Crystal	Symmetry	Functional	Result
ZrVFe	Amm2	DFT (r2SCAN)	average Bader volume per Zr atom 15.3 Å^3; average Bader volume per V atom 14.9 Å^3; average Bader volume per Fe atom 17.0 Å^3
Ag1 Cu1 O4 Pt1	Imma	r2SCAN+U	average Bader volume per Ag atom 17.9 Å^3; average Bader volume per Cu atom 10.0 Å^3; average Bader volume per Pt atom 12.5 Å^3; average Bader volume per O atom 11.2 Å^3